Relaxed structures from a DFT study of these cases:
- an As vacancy with added H near the interface of Al2O3 on Ga-terminated GaAs(001)
- an As vacancy near the interface of Al2O3 on Ga-terminated GaAs(001)

They can include metastable forms and reference structures, such as a clean host or a free molecule. Learned potentials proposed many of the starting structures, and made any amorphous part.

A periodic cell (Al56As47Ga56H3O95, charge +1, net moment 1 μB), relaxed in r2SCAN:
257
Lattice="11.3358 0 0 0 11.3358 0 -0.0466 0.1965 31.2178" pbc="T T T"
Ga 8.634 8.727 0.185
Ga 2.579 8.844 0.23
Ga 8.161 2.77 0.302
Ga 0.104 11.293 0.307
Ga 5.261 0.512 0.445
Ga 5.684 5.466 0.403
Ga 2.943 3.043 0.85
As 9.799 4.339 1.411
As 1.258 7.188 1.485
As 7 7.293 1.454
As 4.082 10.123 1.679
As 9.878 10.102 1.744
As 1.343 1.501 1.779
As 6.936 1.482 1.881
As 4.354 4.448 2.101
Ga 8.424 5.803 2.916
Ga 11.216 3.026 3.005
Ga 5.586 8.668 2.986
Ga 2.669 5.901 3.087
Ga 11.288 8.584 3.054
Ga 2.75 0.139 3.214
Ga 8.433 0.087 3.204
Ga 5.717 2.966 3.402
As 9.826 7.185 4.441
As 9.835 1.621 4.499
As 1.3 4.407 4.479
As 4.149 7.306 4.466
As 1.314 10.03 4.535
As 6.97 10.011 4.529
As 4.168 1.545 4.63
As 7.135 4.492 4.584
Ga 11.245 0.164 5.904
Ga 11.241 5.818 5.918
Ga 5.579 5.873 5.893
Ga 8.425 8.603 5.904
Ga 5.592 0.119 5.997
Ga 2.72 3.007 5.951
Ga 8.484 3.025 5.986
Ga 2.766 8.677 5.954
As 7.031 1.584 7.345
As 4.173 4.442 7.312
As 1.335 7.247 7.337
As 9.836 10.064 7.305
As 1.31 1.567 7.357
As 9.87 4.43 7.406
As 6.985 7.254 7.356
As 4.152 10.073 7.409
Ga 8.449 0.152 8.742
Ga 5.584 3.009 8.729
Ga 2.769 5.847 8.748
Ga 2.711 0.156 8.806
Ga 11.254 2.979 8.799
Ga 8.416 5.858 8.774
Ga 5.593 8.673 8.801
Ga 11.266 8.684 8.757
As 4.172 1.586 10.146
As 1.355 4.42 10.147
As 9.842 1.539 10.211
As 7.005 4.421 10.157
As 4.148 7.276 10.207
As 9.836 7.298 10.184
As 7.043 10.099 10.173
As 1.281 10.091 10.266
Ga 5.624 0.193 11.547
Ga 2.727 2.971 11.544
Ga 11.27 5.848 11.533
Ga 8.397 2.974 11.562
Ga 5.607 5.862 11.563
Ga 8.459 8.735 11.642
Ga 2.736 8.68 11.67
Ga 11.19 0.156 11.752
As 4.128 4.433 12.888
As 9.919 4.354 12.903
As 6.965 1.623 13.004
As 7.046 7.28 12.979
As 4.247 10.129 12.992
As 1.385 1.586 13.065
As 1.246 7.243 13.064
As 9.687 10.162 13.271
Ga 8.539 5.814 14.219
Ga 5.422 3.005 14.336
Ga 2.719 5.739 14.339
Ga 2.942 0.253 14.445
Ga -0.014 3.055 14.449
Ga 5.735 8.798 14.447
Ga 11.261 8.746 14.546
Ga 8.155 0.31 14.742
As 7.024 4.452 15.504
As 4.173 7.202 15.608
As 1.617 10.045 15.791
As 9.921 1.705 15.909
As 1.504 4.295 15.944
As 9.896 6.999 15.867
As 4.246 1.646 16.026
Ga 6.455 0.529 16.591
Ga 5.508 5.688 16.867
Ga 0.16 0.187 17.002
Ga 8.322 3.198 17.053
Ga 2.812 8.313 17.239
Ga 0.365 5.936 17.304
H 6.623 7.934 17.338
Ga 2.447 2.682 17.646
O 5.9 10.52 17.643
O 7.14 1.989 17.882
Ga 8.784 6.491 17.926
O 6.678 7.152 17.922
O 1.106 7.626 17.864
H 4.93 4.87 18.041
O 1.3 1.207 18.224
O 8.867 4.575 18.309
O 11.008 10.39 18.405
O 4.108 8.393 18.678
O 0.071 5.042 18.934
Al 0.183 8.751 18.958
O 2.813 3.873 19.061
O 9.769 7.56 19.09
Al 5.695 10.674 19.301
O 1.757 9.783 19.499
Al 7.164 2.155 19.645
Al 5.862 7.545 19.615
Al 0.928 11.381 19.604
Al 10.056 3.976 19.68
Al 3.343 9.33 19.944
O 6.824 0.436 20.14
O 8.955 2.362 20.052
O 6.399 3.764 20.074
Al 4.332 3.922 20.184
Al 1.4 4.722 20.188
O 6.305 9.229 20.179
O 4.174 10.879 20.231
O 4.943 6.105 20.309
O 7.45 6.798 20.321
O 0.263 3.107 20.423
O 1.882 6.707 20.39
O 4.417 2.283 20.715
Al 9.007 7.611 20.698
O 10.794 11.359 20.749
Al 7.296 5.101 20.846
O 11.273 8.594 20.766
O 1.881 0.854 21.014
O 9.1 4.85 20.954
Al 9.647 1.269 21.243
Al 3.449 6.574 21.158
O 8.767 9.287 21.219
Al 7.391 10.412 21.247
Al 3.648 0.9 21.3
O 3.037 4.696 21.33
O 3.919 8.383 21.298
Al 0.553 7.067 21.531
O 0.334 5.276 21.698
Al 10.399 9.875 21.652
Al 0.923 2.158 21.757
O 8.485 0.309 22.139
O 9.885 7.046 22.199
O 6.781 5.126 22.543
Al 10.029 5.179 22.489
O 10.684 1.83 22.599
Al 5.007 9.036 22.551
O 6.384 10.202 22.75
O 1.952 2.917 22.952
O 3.496 6.531 23.011
O 4.007 0.546 23.076
Al 2.856 4.507 23.145
O 6.112 7.724 23.063
O 6.648 2.031 23.201
O 1.011 7.626 23.163
Al 5.382 6.053 23.34
O 9.003 3.793 23.363
O 10.759 9.788 23.361
Al 7.219 3.699 23.526
O 4.582 4.358 23.537
Al 7.662 0.349 23.747
O 3.697 9.247 23.738
Al 10.624 7.511 23.929
Al 9.842 2.406 24.041
Al 2.577 7.793 23.998
Al 5.223 1.437 24.061
O 10.65 5.727 24.118
Al 7.23 8.728 24.122
O 1.517 0.69 24.275
Al 3.018 10.848 24.357
O 8.259 10.139 24.466
Al 0.374 10.707 24.524
Al 1.522 2.643 24.694
O 8.773 7.762 24.702
O 2.027 4.498 24.784
O 8.726 1.355 24.853
O 11.118 3.021 25.045
O 1.717 9.66 25.048
O 6.377 0.431 25.119
O 5.261 6.205 25.079
O 4.508 2.519 25.242
O 6.751 4.102 25.162
Al 4.947 4.328 25.31
Al 10.866 4.735 25.509
Al 9.481 9.391 25.515
O 10.974 8.153 25.629
O 6.118 8.902 25.575
O 2.282 7.137 25.682
O 3.971 11.364 25.784
O 10.581 10.795 25.867
Al 5.829 7.284 26.308
Al 1.279 8.473 26.319
Al 5.609 10.483 26.302
Al 7.734 1.14 26.422
O 1.985 2.256 26.416
O 9.34 5.098 26.375
Al 2.256 5.422 26.442
Al 3.664 1.68 26.503
Al 8.938 7.08 26.543
O 3.86 4.659 26.645
Al 7.551 4.546 26.716
O 7.311 6.479 26.782
O 0.523 5.134 26.897
O 7.889 2.761 27.054
O 8.833 8.903 27.089
O 4.64 7.218 27.587
Al 10.498 11.097 27.603
O 6.629 11.461 27.553
O 9.009 0.657 27.832
Al 0.816 2.303 27.804
O 6.064 4.519 27.823
O 2.057 9.048 27.805
O 4.757 9.833 27.775
O 0.657 0.565 28.075
O 4.342 1.662 28.107
O 10.612 3.115 28.066
O 9.878 6.905 28.05
Al 10.312 5.148 28.169
Al 4.465 5.502 28.182
O 2.653 5.646 28.421
Al 3.715 8.511 28.378
Al 8.95 2.644 28.472
O 10.977 9.688 28.518
Al 4.805 11.304 28.717
O 8.569 4.493 28.815
Al 9.613 8.555 28.791
Al 1.407 10.383 28.942
O 1.888 2.927 29.068
Al 7.659 11.444 29.207
Al 6.862 4.805 29.349
O 3.013 11.338 29.278
Al 3.158 1.772 29.464
Al 1.7 4.73 29.563
O 0.021 5.324 29.65
O 8.385 9.832 29.707
O 5.374 5.788 29.785
O 8.217 1.846 29.908
O 5.977 11.445 30.036
O 3.52 8.471 30.066
H 10.714 0.939 30.367
O 9.765 7.755 30.503
O 1.169 10.175 30.717
O 3.998 2.052 30.967
O 6.905 4.283 31.012
O 2.255 4.64 31.152
Ga 10.829 6.306 31.182

A periodic cell (Al56As47Ga56H3O95, charge +1, net moment 1 μB), relaxed in r2SCAN:
257
Lattice="11.3358 0 0 0 11.3358 0 -0.0466 0.1965 31.2178" pbc="T T T"
Ga 8.622 8.723 0.172
Ga 2.584 8.845 0.219
Ga 8.152 2.769 0.315
Ga 0.095 11.286 0.296
Ga 5.249 0.511 0.432
Ga 5.668 5.468 0.417
Ga 2.927 3.042 0.835
As 9.787 4.34 1.408
As 1.249 7.19 1.478
As 6.984 7.293 1.457
As 4.069 10.123 1.676
As 9.86 10.096 1.734
As 1.32 1.501 1.767
As 6.915 1.473 1.881
As 4.33 4.437 2.104
Ga 8.398 5.791 2.913
Ga 11.186 3.013 3.002
Ga 11.259 8.572 3.045
Ga 5.557 8.658 2.986
Ga 2.639 5.885 3.084
Ga 2.716 0.128 3.202
Ga 8.405 0.069 3.198
Ga 5.685 2.947 3.401
As 9.793 7.171 4.435
As 9.797 1.604 4.495
As 1.263 4.393 4.477
As 4.112 7.291 4.464
As 1.276 10.018 4.525
As 6.935 9.998 4.528
As 4.128 1.527 4.624
As 7.099 4.476 4.58
Ga 11.196 0.138 5.898
Ga 2.673 2.981 5.944
Ga 5.531 5.845 5.889
Ga 11.192 5.793 5.913
Ga 8.375 8.573 5.896
Ga 2.713 8.654 5.947
Ga 5.544 0.098 5.993
Ga 8.433 2.999 5.983
As 1.259 1.54 7.349
As 6.962 1.572 7.347
As 4.117 4.414 7.31
As 1.276 7.224 7.333
As 9.772 10.039 7.295
As 9.817 4.403 7.401
As 6.937 7.219 7.353
As 4.104 10.041 7.398
Ga 8.368 0.117 8.725
Ga 5.513 2.989 8.749
Ga 2.699 5.808 8.74
Ga 11.179 8.642 8.747
Ga 2.66 0.121 8.786
Ga 11.196 2.946 8.789
Ga 8.353 5.811 8.778
Ga 5.524 8.623 8.793
As 1.279 4.393 10.147
As 9.757 1.509 10.178
As 4.091 1.553 10.153
As 6.926 4.406 10.19
As 4.088 7.212 10.201
As 9.761 7.245 10.193
As 1.216 10.046 10.218
As 6.962 10.058 10.158
Ga 5.522 0.124 11.54
Ga 8.331 2.934 11.559
Ga 2.648 2.955 11.551
Ga 5.531 5.841 11.634
Ga 11.189 5.793 11.561
Ga 2.625 8.595 11.613
Ga 8.35 8.672 11.624
Ga 11.129 0.121 11.669
As 4.086 4.342 12.935
As 9.785 4.334 12.935
As 4.075 10.062 12.921
As 1.215 1.595 13.017
As 6.874 1.568 12.989
As 1.204 7.164 13.071
As 6.932 7.312 13.072
As 9.681 10.072 13.159
Ga 2.746 0.227 14.321
Ga 8.399 5.77 14.292
Ga 5.361 2.89 14.417
Ga 2.682 5.661 14.375
Ga 8.196 0.194 14.543
Ga 11.156 3.004 14.488
Ga 11.159 8.639 14.519
Ga 5.452 8.746 14.487
As 6.881 4.41 15.6
As 4.088 7.093 15.729
As 1.445 10.04 15.698
As 4.157 1.389 15.942
As 9.854 6.928 15.867
Ga 6.011 10.806 15.918
As 9.717 1.619 15.964
As 1.409 4.23 15.958
Ga 0.04 0.15 17
Ga 5.573 5.765 17.118
Ga 2.69 8.425 17.144
Ga 8.236 3.233 17.155
Ga 0.326 5.944 17.336
Ga 2.401 2.612 17.613
O 6.326 11.007 17.68
H 6.826 1.26 17.825
O 1.053 7.657 17.848
Ga 8.668 6.557 17.927
O 6.798 6.909 18.068
O 1.219 1.19 18.176
O 6.984 2.192 18.158
H 4.876 4.814 18.188
O 8.915 4.569 18.328
O 3.995 8.776 18.417
O 10.94 10.397 18.429
Al 0.121 8.757 18.947
O 0.099 5.073 18.983
O 9.786 7.605 19.027
O 2.796 3.757 19.069
Al 5.768 10.709 19.25
O 1.678 9.819 19.576
Al 0.918 11.422 19.597
Al 10.065 3.984 19.699
Al 6.236 7.519 19.674
Al 3.325 9.441 19.855
Al 6.991 2.236 19.959
Al 4.405 3.919 20.091
O 6.391 9.259 20.098
O 4.22 10.952 20.125
O 6.824 0.45 20.243
O 8.87 2.41 20.17
O 6.424 3.946 20.212
Al 1.456 4.727 20.179
O 0.241 3.1 20.428
O 5.081 6.354 20.354
O 1.932 6.734 20.376
O 7.676 6.875 20.516
O 4.682 2.25 20.561
Al 9.245 7.695 20.724
O 11.2 8.563 20.771
O 10.841 11.427 20.774
O 1.971 0.95 20.943
O 9.214 4.851 21.023
Al 7.439 5.186 20.968
Al 3.532 6.688 21.099
Al 3.747 0.954 21.215
O 3.184 4.737 21.24
O 3.877 8.522 21.246
Al 9.671 1.328 21.277
O 8.826 9.33 21.266
Al 7.439 10.433 21.262
Al 0.634 7.076 21.557
Al 0.961 2.175 21.75
Al 10.444 9.948 21.68
O 0.486 5.265 21.76
O 8.546 0.328 22.176
O 10.014 7.03 22.241
Al 10.152 5.176 22.534
Al 5.013 9.071 22.509
O 10.74 1.854 22.633
O 6.899 5.199 22.644
O 6.419 10.203 22.743
O 2.013 2.974 22.903
O 4.075 0.598 23.008
O 3.531 6.575 22.958
O 6.117 7.765 23.039
Al 2.909 4.577 23.074
O 6.711 2.088 23.184
O 1.072 7.681 23.172
Al 5.429 6.093 23.31
O 9.082 3.824 23.435
O 10.828 9.86 23.369
O 4.633 4.401 23.485
Al 7.297 3.742 23.579
O 3.736 9.283 23.731
Al 7.725 0.385 23.767
Al 5.273 1.48 24.028
Al 10.695 7.518 23.951
Al 2.642 7.818 23.987
Al 9.911 2.419 24.077
Al 7.252 8.77 24.088
O 1.583 0.742 24.237
O 10.747 5.742 24.164
Al 3.066 10.891 24.321
O 8.295 10.166 24.468
Al 0.431 10.768 24.539
Al 1.608 2.705 24.665
O 8.822 7.789 24.691
O 2.125 4.536 24.754
O 8.77 1.391 24.883
O 6.418 0.478 25.105
O 11.197 3.042 25.062
O 5.264 6.241 25.051
O 1.771 9.729 25.067
O 4.511 2.555 25.19
O 6.753 4.112 25.194
Al 4.948 4.367 25.268
Al 10.886 4.737 25.546
Al 9.528 9.419 25.502
O 11.028 8.199 25.626
O 6.15 8.93 25.557
O 2.331 7.174 25.672
O 4.023 11.403 25.747
O 10.617 10.837 25.867
Al 5.847 7.312 26.284
Al 1.332 8.517 26.304
Al 5.638 10.51 26.281
Al 7.762 1.171 26.438
O 2.029 2.286 26.398
O 9.36 5.106 26.395
Al 2.303 5.451 26.427
Al 3.704 1.712 26.477
Al 8.951 7.112 26.532
O 3.907 4.684 26.646
Al 7.558 4.569 26.733
O 7.328 6.501 26.756
O 0.575 5.14 26.902
O 7.908 2.788 27.079
O 8.867 8.931 27.076
O 6.649 11.483 27.544
O 4.677 7.244 27.581
Al 10.522 11.129 27.603
O 4.771 9.859 27.75
O 9.027 0.679 27.842
Al 0.843 2.338 27.774
O 2.08 9.07 27.809
O 6.099 4.551 27.855
O 9.896 6.929 28.037
O 0.683 0.599 28.066
O 4.369 1.684 28.087
O 10.631 3.137 28.063
Al 10.322 5.172 28.18
Al 4.503 5.531 28.185
O 2.691 5.679 28.418
Al 3.742 8.532 28.372
Al 8.972 2.669 28.494
O 10.994 9.722 28.524
Al 4.824 11.325 28.697
Al 9.633 8.58 28.781
O 8.6 4.517 28.856
Al 1.428 10.409 28.934
O 1.912 2.957 29.043
Al 7.673 11.459 29.206
O 3.033 11.361 29.261
Al 3.175 1.796 29.438
Al 6.887 4.834 29.38
Al 1.723 4.758 29.544
O 0.042 5.351 29.646
O 8.389 9.841 29.699
O 5.396 5.824 29.8
O 8.228 1.857 29.918
O 5.984 11.458 30.026
O 3.545 8.49 30.061
H 10.701 0.922 30.352
O 9.764 7.761 30.493
O 1.186 10.19 30.709
O 3.993 2.059 30.957
O 6.893 4.282 31.032
O 2.263 4.65 31.139
Ga 10.831 6.314 31.179

A periodic cell (Al56As47Ga56H3O95), relaxed in r2SCAN:
257
Lattice="11.3358 0 0 0 11.3358 0 -0.0466 0.1965 31.2178" pbc="T T T"
Ga 8.631 8.72 0.178
Ga 2.574 8.842 0.224
Ga 8.155 2.766 0.306
Ga 0.101 11.293 0.301
Ga 5.255 0.506 0.442
Ga 5.678 5.472 0.408
Ga 2.936 3.041 0.846
As 9.792 4.339 1.41
As 1.251 7.191 1.483
As 6.995 7.296 1.457
As 4.072 10.122 1.677
As 9.868 10.103 1.735
As 1.334 1.502 1.777
As 6.924 1.48 1.881
As 4.343 4.448 2.1
Ga 8.417 5.803 2.924
Ga 11.207 3.026 3.011
Ga 5.575 8.671 2.993
Ga 2.66 5.903 3.095
Ga 11.277 8.587 3.056
Ga 2.739 0.14 3.217
Ga 8.423 0.086 3.207
Ga 5.705 2.967 3.406
As 9.815 7.189 4.443
As 9.821 1.624 4.499
As 1.287 4.412 4.482
As 4.137 7.311 4.472
As 1.299 10.035 4.536
As 6.956 10.014 4.532
As 4.155 1.547 4.632
As 7.122 4.494 4.587
Ga 11.228 0.168 5.915
Ga 11.229 5.824 5.93
Ga 5.567 5.876 5.906
Ga 8.409 8.606 5.913
Ga 5.577 0.123 6.01
Ga 2.708 3.012 5.961
Ga 8.47 3.027 5.997
Ga 2.75 8.685 5.966
As 4.157 4.447 7.32
As 1.319 7.256 7.346
As 9.815 10.068 7.309
As 1.292 1.576 7.36
As 7.014 1.588 7.353
As 9.854 4.438 7.411
As 6.971 7.26 7.364
As 4.131 10.081 7.42
Ga 5.57 3.018 8.748
Ga 8.423 0.148 8.758
Ga 2.687 0.169 8.825
Ga 11.24 2.989 8.812
Ga 2.759 5.862 8.766
Ga 8.403 5.865 8.796
Ga 5.569 8.674 8.819
Ga 11.243 8.692 8.775
As 9.822 1.544 10.208
As 4.146 1.604 10.158
As 1.335 4.441 10.155
As 6.98 4.438 10.171
As 4.133 7.278 10.229
As 9.817 7.309 10.204
As 7.008 10.105 10.184
As 1.261 10.096 10.273
Ga 5.552 0.17 11.572
Ga 2.718 3.013 11.563
Ga 8.378 2.983 11.56
Ga 5.614 5.893 11.617
Ga 11.262 5.866 11.568
Ga 2.734 8.709 11.699
Ga 8.392 8.71 11.666
Ga 11.172 0.167 11.756
As 9.891 4.362 12.907
As 4.107 4.466 12.93
As 6.918 1.637 12.977
As 4.276 10.057 13.043
As 1.367 1.616 13.055
As 1.258 7.251 13.092
As 6.978 7.323 13.059
As 9.651 10.166 13.249
Ga 8.487 5.815 14.215
Ga 2.929 0.234 14.371
Ga 5.41 3.023 14.36
Ga 2.773 5.813 14.445
Ga -0.02 3.09 14.455
Ga 11.186 8.719 14.528
Ga 8.134 0.337 14.688
Ga 5.947 9.007 14.731
As 6.962 4.489 15.55
As 4.217 7.258 15.725
As 1.509 10.108 15.708
As 9.89 1.748 15.89
As 9.887 6.97 15.86
As 4.204 1.606 16.025
As 1.485 4.323 15.958
Ga 6.516 0.73 16.53
Ga 0.099 0.226 16.981
H 6.028 9.815 16.991
Ga 8.316 3.253 17.063
Ga 5.562 5.77 17.06
Ga 2.756 8.516 17.146
Ga 0.358 5.995 17.319
Ga 2.41 2.683 17.613
O 6.201 10.532 17.641
O 7.103 2.017 17.875
Ga 8.646 6.553 17.875
O 1.097 7.707 17.867
H 4.917 4.755 18.092
O 6.779 6.894 18.089
O 1.269 1.208 18.212
O 8.898 4.576 18.317
O 10.948 10.429 18.384
O 4.043 9.076 18.497
Al 0.075 8.77 18.922
O 0.084 5.086 18.959
O 9.73 7.615 19.004
O 2.785 3.839 19.058
Al 5.501 10.417 19.248
Al 7.101 2.07 19.645
Al 10.078 3.959 19.631
O 1.592 9.799 19.638
Al 0.865 11.421 19.599
Al 6.226 7.369 19.726
O 6.708 0.312 20.028
O 8.905 2.296 20.006
Al 3.199 9.396 19.984
O 6.434 3.735 20.111
Al 4.361 3.882 20.113
Al 1.432 4.713 20.157
O 6.29 9.106 20.191
O 5.026 6.193 20.341
O 0.248 3.089 20.382
O 1.899 6.695 20.372
O 4.154 10.843 20.386
O 7.667 6.728 20.527
O 4.447 2.246 20.647
Al 9.192 7.647 20.706
O 11.135 8.509 20.757
O 10.764 11.365 20.754
Al 7.424 5.001 20.903
O 1.867 0.886 21.006
O 9.197 4.701 21.014
Al 3.482 6.576 21.122
Al 9.615 1.278 21.228
O 8.754 9.288 21.249
Al 7.353 10.4 21.188
Al 3.635 0.926 21.32
O 3.117 4.697 21.282
O 3.82 8.378 21.254
Al 0.586 7.032 21.537
Al 0.903 2.178 21.739
O 0.437 5.229 21.744
Al 10.385 9.893 21.658
O 8.424 0.328 22.09
O 9.953 6.969 22.226
Al 10.109 5.118 22.515
Al 4.981 9.034 22.453
O 10.663 1.846 22.583
O 6.817 5.09 22.569
O 6.368 10.184 22.717
O 1.95 2.931 22.924
O 3.491 6.513 22.987
O 6.078 7.718 23.013
O 4 0.589 23.096
Al 2.862 4.524 23.104
O 6.657 2.033 23.216
O 1.025 7.643 23.153
Al 5.396 6.035 23.301
O 10.777 9.833 23.348
O 9.026 3.793 23.446
O 4.584 4.346 23.52
Al 7.244 3.687 23.568
Al 7.651 0.339 23.72
O 3.699 9.257 23.69
Al 10.649 7.459 23.935
Al 2.601 7.791 23.968
Al 5.229 1.449 24.071
Al 9.855 2.379 24.058
O 10.713 5.688 24.146
Al 7.204 8.732 24.06
O 1.528 0.705 24.271
Al 3.032 10.854 24.341
O 8.258 10.124 24.419
Al 0.389 10.72 24.523
Al 1.55 2.645 24.68
O 8.781 7.747 24.68
O 8.728 1.326 24.848
O 2.06 4.486 24.774
O 5.266 6.205 25.044
O 1.733 9.675 25.044
O 6.38 0.419 25.112
O 11.14 2.988 25.059
O 6.737 4.093 25.186
O 4.511 2.522 25.252
Al 4.935 4.334 25.29
Al 10.86 4.694 25.534
O 6.119 8.896 25.547
Al 9.482 9.381 25.474
O 10.988 8.151 25.609
O 2.294 7.138 25.659
O 3.977 11.358 25.783
O 10.579 10.788 25.853
Al 5.828 7.278 26.279
Al 1.293 8.474 26.295
Al 5.611 10.472 26.289
Al 7.735 1.128 26.415
O 1.997 2.254 26.414
O 9.338 5.083 26.383
Al 2.264 5.419 26.422
Al 3.669 1.671 26.504
Al 8.929 7.08 26.526
O 3.873 4.675 26.641
Al 7.543 4.537 26.729
O 7.306 6.472 26.771
O 0.536 5.116 26.9
O 7.892 2.749 27.052
O 8.839 8.903 27.062
O 6.628 11.453 27.546
O 4.647 7.217 27.57
Al 10.495 11.085 27.587
O 9.008 0.648 27.827
Al 0.816 2.298 27.79
O 6.066 4.512 27.841
O 2.057 9.042 27.792
O 4.76 9.825 27.766
O 9.87 6.903 28.035
O 0.653 0.558 28.058
O 4.348 1.659 28.107
O 10.61 3.108 28.061
Al 10.304 5.147 28.171
Al 4.473 5.507 28.18
O 2.661 5.649 28.419
Al 3.715 8.504 28.367
Al 8.949 2.635 28.472
O 10.975 9.682 28.511
Al 4.805 11.297 28.708
O 8.569 4.487 28.82
Al 9.608 8.552 28.777
Al 1.404 10.377 28.93
O 1.885 2.922 29.058
Al 7.656 11.438 29.2
O 3.009 11.334 29.262
Al 6.863 4.809 29.361
Al 3.155 1.768 29.457
Al 1.698 4.729 29.55
O 0.019 5.325 29.644
O 8.379 9.822 29.692
O 5.381 5.805 29.787
O 8.213 1.838 29.906
O 5.973 11.437 30.03
O 3.514 8.472 30.054
H 10.715 0.936 30.356
O 9.759 7.749 30.49
O 1.166 10.175 30.706
O 3.99 2.046 30.962
O 6.897 4.28 31.018
O 2.251 4.634 31.14
Ga 10.827 6.304 31.181
